Crystal	System	Functional	Remark	Result
pristine Ru(0001)	ordered monolayer of the thiol C6H5F9S (R-SH → RS* + ½ H2, R = 1H,1H,2H,2H-perfluorohexyl)	optB88-vdW on rev-vdW-DF2 geometries	not checked against measurements; a small difference, which magnifies errors	reaction energy per additional molecule as coverage goes from 2.27 to 2.65 nm⁻² (negative if favourable) -3.4 eV; reaction energy per additional molecule as coverage goes from 2.65 to 3.17 nm⁻² (negative if favourable) -2.7 eV
bare wurtzite ZnO(10-10)	ordered monolayer of the carboxylic acid C12H22O2 (R-COOH → RCOO* + H*, R = undec-10-enyl, H* on a surface anion)	rev-vdW-DF2	not checked against measurements; a small difference, which magnifies errors	reaction energy per additional molecule as coverage goes from 2.98 to 3.98 nm⁻² (negative if favourable) -2.1 eV; reaction energy per additional molecule as coverage goes from 3.98 to 4.47 nm⁻² (negative if favourable) -2.1 eV
bare Au(111)	ordered monolayer of the carboxylic acid C12H22O2 (R-COOH → RCOO* + ½ H2, R = undec-10-enyl)	r2SCAN+rVV10 on rev-vdW-DF2 geometries	not checked against measurements; without the herringbone reconstruction; a small difference, which magnifies errors	reaction energy per additional molecule as coverage goes from 3.92 to 4.58 nm⁻² (negative if favourable) -0.7 eV; reaction energy per additional molecule as coverage goes from 4.58 to 5.49 nm⁻² (negative if favourable) -1.5 eV
4H-SiC(0001), with one OH on each top Si atom	ordered monolayer of the aminosilane C12H29NSi (O-H* + R-SiMe2(NMe2) → O-SiMe2R* + HNMe2, R = octyl)	optB88-vdW on rev-vdW-DF2 geometries	not checked against measurements; on the hexagonally stacked one of this polytype's two terraces; a small difference, which magnifies errors	reaction energy per additional molecule as coverage goes from 2.04 to 2.44 nm⁻² (negative if favourable) 0.4 eV; reaction energy per additional molecule as coverage goes from 2.44 to 3.05 nm⁻² (negative if favourable) -1.5 eV